Calculated properties

| Compound | Space group | Case | Functional | Remark | Enthalpy of formation [eV atom⁻¹] | lab value |
|---|---|---|---|---|---|---|
| Nb₄CN | P2₁/m, no. 11 | - | PET-OMat-S (machine-learned potential) | - | -0.66 | - |
| GeS2 | P42/nmc | - | LDA | doubtful: it includes the strain energy of another functional's geometry | -0.37 | GeS2 (phase not stated): formation enthalpy = -125.4 kJ/mol (298 K) |
| GeBi₂Te₄ | R3m, no. 160 | atomically thin sheet, 1 layer | rev-vdW-DF2 | - | -0.12 | - |
| Ni₂Ge (dinickel germanide) | P6₃/mmc, no. 194 | - | MACE-MPA-0 (machine-learned potential) | - | -0.28 | Ni2Ge (Pnma): formation enthalpy = -26.3 kcal/mol, or -0.38 eV/atom (298 K) |